Computed values

crystal	case	theory	remark	result
F_O in the TiN(001)–m-HfO2(010)–TiN(001) capacitor stack with 3.7 surplus O per nm²	10.0 Å from the electrode's outer plane at interface 1, in the monoclinic HfO2, at a site bonded to 3 Hf, 9.4×10¹³ per cm²	LAK	one site in one model	charge state at the electrode's Fermi level 1 e; number of Bader electrons that the electrode gains from the defect 0.59; Bader charge of the F atom -0.82 e
O vacancy in a TaN(001)/monoclinic HfO2(001)/TaN(001) stack	8.9 Å from the electrode's outer plane at interface 2, in the monoclinic HfO2, at a site bonded to 3 Hf, 7.5×10¹³ per cm²	r²SCAN	one site in one model	charge state at the electrode's Fermi level 0.00 e; shortest distance across the vacancy, Hf-Hf 3.30 Å